Formula; Case; Theory; Remark; Charge state stable throughout the bandgap of 4H-SiC [e]
carbon substituted for silicon near the interface of SiO₂ with the (11̄00) face of 4H-SiC; 1.3 Å into the 4H-SiC from interface 2, at a site bonded to 3 C + 1 O; hybrid DFT (HSE06); "one site in one model; shallow levels aren't counted"; 0.00